First-principles data

Within ωB97M-V//r2SCAN+rVV10, HfCl4 adsorbed on a full inhibitor layer of acetylacetone (enol) (bound by Hacac + NH2* → C5H7O2* + NH3; 3.4 per nm²), less one molecule per cell, on amorphous Si3N4 surface with 4.3 NH2 nm⁻² and 4.3 NH nm⁻² (1.16 nm² supercell) (remark: not checked against measurements; one patch of a glass that a learned potential made; the slab has a lower form) is found to have a molecular adsorption energy (negative if bound) of -1.56 eV.
Within r2SCAN-D4//ωB97X-D3(BJ), the gas-phase dissociative electron attachment e⁻ + FeCpCl(CO)2 → FeCp(CO)2 + Cl⁻ (remark: not checked against measurements) is found to have a thermochemical threshold energy at 0 K of -0.59 eV.
the dissociative (e,2e) ionization of gas-phase Sc(SH)3 to SH⁺ and neutral Sc(SH)2 was studied in r2SCAN-D4//ωB97X-D3(BJ) (remark: not checked against measurements), where its thermochemical threshold energy at 0 K equals 14.36 eV.
Sn-site C in free-standing 1T-SnS2 single layer was studied in r2SCAN+rVV10 + SOC (remark: such values missed their lab check), where its transition level above valence band (+2/0) equals 0.37 eV, its transition level below conduction band (+2/0) equals 1.59 eV and its transition level relative to the vacuum level (+2/0) equals -6.74 eV.
Within r2SCAN, an H on metal at an O vacancy holding one H (charge -1; with two electrons trapped on metals) in gallium zinc oxide (amorphous, 1 Ga per 1 Zn) (remark: such values missed their lab check, which had only other elements; a learned potential made the glass; most sites are probably less stable than at charge +1) is found to have a size of the quadrupole coupling C_Q of ²H (mean over 6 sites) of 0.068 MHz, a size of the quadrupole coupling C_Q of ²H (lowest of 6 sites) of 0.049 MHz, a size of the quadrupole coupling C_Q of ²H (highest of 6 sites) of 0.090 MHz and a scatter (1σ) of the size of the quadrupole coupling C_Q of ²H (over 6 sites) of 0.015 MHz.
the reaction RuO(dmbd)* → Ru(dmbd)* + O* on Ru(0001) (dmbd: 2,3-dimethylbutadiene) was studied in harmonic transition-state theory on optB88-vdW//rev-vdW-DF2 (remark: the same calculation in rev-vdW-DF2 missed its lab check on barriers), where its log10 of the forward rate constant in s⁻¹ (200 °C) equals 11.2, its log10 of the forward rate constant in s⁻¹ (300 °C) equals 11.4, its log10 of the forward rate constant in s⁻¹ (400 °C) equals 11.5 and its log10 of the backward rate constant in s⁻¹ (300 °C, per site at unit coverages) equals 6.4.
The Mo_{Mg} defect in normal spinel magnesium aluminum oxide was studied in HSE06, where its zero phonon line (hole capture at charge +1) equals 3.98 eV, its relaxation energy (hole capture at charge +1) equals 1.37 eV, its mean phonon energy (hole capture at charge +1) equals 86 meV, its lower bound on the Huang Rhys factor (hole capture at charge +1) equals 15.8, its classical barrier to nonradiative capture (hole capture at charge +1) equals 1.25 eV and its emission peak if radiative (hole capture at charge +1) equals 2.62 eV.
The Co_{Zr} defect in monoclinic zirconium oxide [P21/c] (total magnetization (μB): 5 for q = 0, 4 for q = -1) was studied in DD-r2SCAN (remark: such values missed their lab check), where its effective phonon energy (charge 0, along the 0/-1 configuration coordinate) equals 32 meV, its relaxation energy (charge -1, from the geometry of charge 0) equals 1.36 eV, its Huang Rhys factor (charge -1, from the geometry of charge 0) equals 35, its effective phonon energy (charge -1, along the 0/-1 configuration coordinate) equals 35 meV and its emission width at 0 K (electron capture at charge 0) equals 0.56 eV.
tetragonal (P42/nmc) HfO2 with Gd on 12.5% of the cation sites, Ge on 6.25% of the cation sites and compensating vacancies on 3.12% of the O sites (stress-free, one quasi-random Hf26Gd4Ge2O62 cell) was studied in PBEsol (remark: not checked against measurements; the tetragonal cell is distorted, and is tetragonal only on average), where its shortest edge of the pseudocubic cell equals 5.082 Å, its middle edge of the pseudocubic cell equals 5.122 Å and its longest edge of the pseudocubic cell equals 5.125 Å.
Within harmonic transition-state theory on RPBE//rev-vdW-DF2, CH2CNH* → CH2CN* + H* on Cu(111) (remark: the reactant is unbound in this method, so this means little) is found to have a log10 of the forward rate constant in s⁻¹ (200 °C) of 10.8, a log10 of the forward rate constant in s⁻¹ (300 °C) of 11.5 and a log10 of the forward rate constant in s⁻¹ (400 °C) of 12.0.
CH3CC* → CH2CC* + H* on Mo(110) was studied in rev-vdW-DF2 (remark: not checked against measurements), where its reaction energy (each species adsorbed separately) equals 0.16 eV.
An O atom (bonded to 1 In and 3 Zn; 3.57 Å from the defect) at interstitial H (charge -1; as a hydroxyl; nearest metals Zn at 2.4 Å, Zn at 2.5 Å, Zn at 2.6 Å, In at 2.6 Å and Ga at 2.8 Å) in amorphous-phase InGaZnO4 was studied in r2SCAN (remark: such values missed their lab check; a learned potential made the glass; it may ionize in a larger cell; metals trap two of the electrons, and in HSE06 such forms are almost never as stable as charge +1), where its quadrupole coupling C_Q of ¹⁷O equals 2.92 MHz and its field-gradient asymmetry η equals 0.67.